Computed values

hexagonal TiW2NbSe8 in P-6m2, neutral Nb-on-W antisite, 36-atom cell
functional: rVV10
density of states within about 0.4 eV of the Fermi level: 0.495 states/eV per atom

orthorhombic Si3C2Ge in Pmn21
functional: PBEsol
density of states within about 0.4 eV of the Fermi level: 0.138 states/eV per atom

monoclinic Nb3W3Mo in Cm, neutral W vacancy (site 1 of 3), 28-atom cell
functional: HISS
density of states within about 0.4 eV of the Fermi level: 0.569 states/eV per atom

tetragonal Pt5GaP in P4/mmm, neutral Ga-on-Pt antisite (11-fold site), 28-atom cell
functional: HSE06
density of states within about 0.4 eV of the Fermi level: 0.256 states/eV per atom

monoclinic La4PdPSeS in P2/m
functional: rev-vdW-DF2
density of states within about 0.4 eV of the Fermi level: 0.638 states/eV per atom

G-phase Ti6Ni7Al16, neutral Al vacancy (12-fold site), 29-atom cell
functional: LDA
density of states within about 0.4 eV of the Fermi level: 0.495 states/eV per atom

triclinic TaWS3Se in P1, P substitutional on Se (next to 2 Ta and 1 W), 1 in 4
functional: HSE06+D3(BJ)
density of states within about 0.4 eV of the Fermi level: 0.294 states/eV per atom

Ca2Au4Ga3Sn in C222
functional: BEEF-vdW
density of states within about 0.4 eV of the Fermi level: 0.412 states/eV per atom

tetragonal Au2InAl3 in P-4m2, neutral interstitial Au, 24-atom cell
functional: vdW-DF-cx
density of states within about 0.4 eV of the Fermi level: 0.259 states/eV per atom

trigonal Ga5AlN3As3 in P31m
functional: vdW-DF-cx
density of states within about 0.4 eV of the Fermi level: 0.129 states/eV per atom

tetragonal Ti5Se4 in I4/m, Cl substitutional on Se, 1 in 12
functional: HISS
density of states within about 0.4 eV of the Fermi level: 0.458 states/eV per atom

rhombohedral HfZrSe3 in R-3
functional: LDA
density of states within about 0.4 eV of the Fermi level: 0.498 states/eV per atom

tetragonal RuCu3S4 in I-42m, neutral S-on-Ru antisite, 32-atom cell
functional: LDA
density of states within about 0.4 eV of the Fermi level: 0.470 states/eV per atom

tetragonal YMn8Fe4 in I4/mmm, neutral Mn vacancy (10-fold site), 26-atom cell
functional: PBEsol
remark: doubtful: it relaxed to a cell whose proportions differ from the given one's by over 8%
density of states within about 0.4 eV of the Fermi level: 1.220 states/eV per atom
spin polarisation near the Fermi level: -2.65 %
net spin moment of the cell: 6.232 μB
largest spin moment on one atom: 1.869 μB

Ta2WVS8 in P3m1, Sb substituting for S (site 6 of 8), 1 in 24
functional: HSE06+D3(BJ)
remark: doubtful: the cells may be in different spin or electronic states, so their differences needn't come from the stated change
density of states within about 0.4 eV of the Fermi level: 0.332 states/eV per atom
spin polarisation near the Fermi level: -10.85 %
net spin moment of the cell: 6.072 μB

tetragonal Ca2AgZn4Ge3 in P-4m2
functional: r2SCAN
density of states within about 0.4 eV of the Fermi level: 0.247 states/eV per atom

WC-type zirconium monotelluride
functional: r2SCAN+rVV10
density of states within about 0.4 eV of the Fermi level: 0.214 states/eV per atom

monoclinic Hf2IrSi2 in C2/m, Zn substitutional on Si, 1 in 12
functional: SOGGA
density of states within about 0.4 eV of the Fermi level: 0.347 states/eV per atom

tetragonal CaRhGe3 in I4mm, Mg substitutional on Ca, 1 in 5
functional: rMS-RPBEl
density of states within about 0.4 eV of the Fermi level: 0.370 states/eV per atom

tetragonal Y2IrNiB2N2 in P-4m2, neutral Ir vacancy, 32-atom cell
functional: TASK
density of states within about 0.4 eV of the Fermi level: 0.273 states/eV per atom

orthorhombic Sc3Cu2Ga9 in Immm, Y substitutional on Sc (next to 12 Ga), 11.1% Y
functional: r2SCAN
density of states within about 0.4 eV of the Fermi level: 0.324 states/eV per atom

HfZrCN in P3m1
functional: rev-vdW-DF2
density of states within about 0.4 eV of the Fermi level: 0.235 states/eV per atom

cubic Ni3Ga7 in Im-3m, neutral Ni vacancy, 40-atom cell
functional: HSE06
density of states within about 0.4 eV of the Fermi level: 0.185 states/eV per atom

CuAl2-type Ta2Ni in I4/mcm, Li substitutional on Ni, 25% Li
functional: AM05+SOC
density of states within about 0.4 eV of the Fermi level: 0.986 states/eV per atom

tetragonal LaCoIn5 in P4/mmm, neutral In-on-Co antisite, 28-atom cell
functional: AM05
density of states within about 0.4 eV of the Fermi level: 0.494 states/eV per atom

trigonal RuNiSi in P3m1, Co substitutional on Ni (next to 3 Ni, 6 Ru and 5 Si), 1 in 12
functional: r2SCAN+rVV10
density of states within about 0.4 eV of the Fermi level: 0.573 states/eV per atom

Ga3Al5N7As in Cm, Zn substituting for Ga (site 1 of 3), 1 in 6
functional: PBEsol
remark: doubtful: the cell isn't fully relaxed
density of states within about 0.4 eV of the Fermi level: 0.025 states/eV per atom

orthorhombic In2BiSe4 in Imma
functional: HSE06
density of states within about 0.4 eV of the Fermi level: 0.224 states/eV per atom

orthorhombic ZrTi3W2Si4 in Amm2
functional: r2SCAN+rVV10
density of states within about 0.4 eV of the Fermi level: 0.412 states/eV per atom

tetragonal YRh4Si2 in P42/mnm, As substitutional on Si, 1 in 8
functional: PBEsol
density of states within about 0.4 eV of the Fermi level: 0.636 states/eV per atom

tetragonal Y2CuNi3Ge4 in P-4m2, As substitutional on Ge (site 2 of 3), 1 in 12
functional: HSE06
density of states within about 0.4 eV of the Fermi level: 0.324 states/eV per atom

Sc4CSb2 in I4/mmm, neutral H interstitial, 35-atom cell
functional: LDA
density of states within about 0.4 eV of the Fermi level: 0.695 states/eV per atom